Computed values

1. Ag3Au2Sb(30-31) slab in P-62m, No. 189: r2SCAN+rVV10 E_surf 0.80 J m-2
2. wurtzite ZnS(11-20) slab: r2SCAN+rVV10 E_surf 0.64 J m-2
3. CaNd3Sc4Te8(12-32) slab in R-3m, No. 166: r2SCAN E_surf 0.60 J m-2
4. RuP4(110) slab in C2/c, No. 15: r2SCAN (remark: may be polar) E_surf 1.38 J m-2
5. HgAsP in P41212, (112) surface: r2SCAN E_surf 0.43 J m-2
6. Cs2VSe3 in C2/m, (110) surface: r2SCAN (remark: perhaps lowered by a distortion) E_surf 0.18 J m-2
7. MgNi3Rh3P4(20-21) slab in P-6m2, No. 187, nonmagnetic calculation: r2SCAN E_surf 1.26 J m-2
8. ordered InAs0.2P0.8(510) slab in Cmc21, No. 36: r2SCAN+rVV10 E_surf 0.72 J m-2
9. (NO)(B2F7) in P1, No. 1, (101) facet: r2SCAN+rVV10 (remark: perhaps lowered by a distortion) E_surf 0.16 J m-2
10. Sr14Ge11N6(011) slab in Pmmn, No. 59: r2SCAN+rVV10 E_surf 0.88 J m-2
11. Ta6O(001) slab in P-1, No. 2: r2SCAN E_surf 2.24 J m-2
12. Be18Si5C14(101) slab in P-4m2, No. 115: r2SCAN (remark: may be polar) E_surf 2.55 J m-2
13. Al2IrO6(110) slab in P42/mnm, No. 136: r2SCAN E_surf 1.00 J m-2
14. TlPb2Br5 in I4/mcm, (213) surface: r2SCAN+rVV10 E_surf 0.30 J m-2
15. Ba3Ti3O6(BO3)2(2-1-11) slab in P31m, No. 157: r2SCAN E_surf 1.15 J m-2
16. Ir2Al3(102) slab in P-4c2, No. 116: r2SCAN E_surf 1.50 J m-2